Simulation summary

With HISS, we obtain for CuNiTi4 in P4/mmm a lowest zone-center optical phonon frequency (negative if imaginary) of 101.8 1/cm.
Calculations on AuIn6NiPd4 in I4/mmm with PBEsol yield a density of states within about 0.4 eV of the Fermi energy of 0.324 states/eV per atom, a G_Hill of 28.06 GPa, a Young's modulus (Voigt–Reuss–Hill average) of 78.39 GPa, an elastic stiffness coefficient c11 of 177.3 GPa, an elastic stiffness coefficient c12 of 83.85 GPa and an elastic stiffness coefficient c13 of 117.3 GPa.
Experiment gives Nb (cubic, Im-3m) a density of 8.57 g/cm³ (298 K). With r2SCAN, we obtain for Nb in Pm-3n a D_calc of 8.352 g cm⁻³, a mean NN distance of 2.721 Å, an a-axis length of 5.287 Å and a mean first-shell distance at the Nb site of 3.046 Å.
With r2SCAN, we obtain for Br4Cl2Rb2V in I4/mmm (parallel spin configuration) a net magnetization of 0.11 μB per atom.